First-principles data

r2SCAN+SOC gives CuLa6Se5 in C2/m a DOS near E_F (about ±0.4 eV) of 0.614 states/eV per atom.
PBEsol gives a (10-10)-oriented surface of MoTaAs2 in P-3m1 (d_slab = 11.5 Å) a DOS near E_F (about ±0.2 eV) of 0.547 states/eV per atom.
MS0 gives a (110)-oriented surface of IrV2Ti in Ama2 (d_slab = 9.8 Å) a DOS near E_F (about ±0.2 eV) of 1.010 states/eV per atom.
LDA predicts that a (100)-oriented surface of Ag2Ca3F8 in P2/m (d_slab = 13.3 Å) (remark: doubtful: it includes the strain energy of another functional's geometry) has a surface energy per unit area of 0.37 J m⁻².
PBEsol gives Na at the Si position in CaF2-type cobalt disilicide (on 1 of 16 sublattice sites) a DOS near E_F (about ±0.4 eV) of 0.431 states/eV per atom.
PBEsol predicts that a neutral missing Zn atom (site 3 of 3) in Zn3HgBe2Te6 in Cm (36-site supercell, all Δμ = 0 relative to the elemental phases) has an energy of formation of 1.90 eV.
TM gives a neutral S antisite on the Se site (next to 3 Mo) in Mo3WS4Se4 in P-6m2 (supercell size: 36 atoms) a calculated largest gap near E_F of 0.663 eV and a calculated HOMO-LUMO energy gap ΔE_HL of 0.663 eV.
HSE06 gives SnAg5Sc6 in Immm a calculated bandgap of 0.00 eV.